First-principles data

LDA run on SbFeNi2O6 (R3) (remark: doubtful: it includes the strain energy of another functional's geometry) finished: enthalpy of formation = -1.31 eV per atom
PBE run on AlN (Fm-3m) finished: calculated density = 4.039 g/cc, average nearest-neighbor distance ⟨dNN⟩ = 2.035 Å, a-axis length = 4.070 Å, shortest Al nearest-neighbor distance = 2.035 Å; vs experimental value: a = 4.043 Å (rock salt (B1)); AlN (point group 6mm, P63mc): density 3.26 g/cm³
BLYP run on NbO₃Pb (Pm3̄m, No. 221) finished: calculated Eg = 0.00 eV
RPBE run on CdGa₄O₈Zn (F4̄3m, No. 216) (remark: doubtful) finished: directionally averaged hole effective mass (harmonic mean) = 2.132 mₑ
rev-vdW-DF2 run on ordered Sn₀.₅Ge₀.₅Te (Pmn2₁, No. 31), pressure: 1 GPa finished: electronic DOS g(EF) = 0.055 states/eV per atom
GFN1-xTB (tight binding) run on ordered Si₃.₅Ge₀.₅C₃ (R3m, No. 160), pressure: 4 GPa finished: volume per atom = 12.6 Å^3/atom
r2SCAN run on Ca₂O₆SeTe (Pm, No. 6) (remark: doubtful: it includes the strain energy of another functional's geometry) finished: enthalpy of formation = -2.03 eV per atom
HSE06@PBE run on scheelite-type hafnium germanate, uniaxially strained by +2.25% along [110] finished: calculated Eg = 5.78 eV
PBE run on rutile vanadium dioxide (remark: doubtful) finished: enthalpy of formation = -2.29 eV per atom; vs experimental value: formation enthalpy -713 kJ/mol (tetragonal)
MACE-MPA-0 (machine-learned potential) run on Al₂C₄Ta₃Ti₃ (P3̄m1, No. 164) finished: lowest Γ-point phonon frequency excluding acoustic modes (imaginary reported as negative) = 60.43 cm^-1
PBEsol run on Hf3Si3N8 (R3) (remark: without LO-TO splitting) finished: ω_max(Γ) = 898 cm^-1
PBEsol run on LuO₃Y (P3m1, No. 156), uniaxially strained by +2.4% along [0001] finished: volume per atom = 12.9 Å^3/atom